Computed values

S-phase MgCuAl2(001) slab, slab thickness = 10.7 Å by PW91 (remark: doubtful: it includes the strain energy of another functional's geometry) => surface formation energy 1.37 J/m2
greenockite (CdS), (11-20) surface, slab thickness = 4.2 Å by DFT-PBE => surface formation energy 0.27 J/m2
FeTi2S4 [C2/m], (001) surface, 5.1 Å film by AM05 (remark: doubtful: it includes the strain energy of another functional's geometry) => surface formation energy 1.58 J/m2
CaSb2 [P21/m], (010) surface, 6.4 Å film by PET-OMat-S (machine-learned potential) => surface formation energy 0.61 J/m2